Simulation summary

TiWCN in P3, trigonal (at 10 GPa) was studied in WC, where its density of states within about 0.4 eV of the Fermi level equals 0.344 states/eV per atom.
Within DFT-PBEsol, TiNb2TaO8 in Pm, monoclinic is found to have a density of states within about 0.4 eV of the Fermi level of 0.502 states/eV per atom.
TaCrN2 in P3m1, trigonal (spins alternating (10-11) planes) was studied in DFT-PBEsol, where its density of states within about 0.4 eV of the Fermi level equals 0.638 states/eV per atom and its energy relative to the ferromagnetic start equals -17.24 meV per Cr atom.
NbSiC2 in P3m1, trigonal (-2.4% uniaxial strain along [0001]) was studied in DFT-r2SCAN, where its density of states within about 0.4 eV of the Fermi level equals 0.201 states/eV per atom, its energy relative to the unstrained cell equals 8.916 meV/atom and its uniaxial stress, positive in tension equals -9.287 GPa.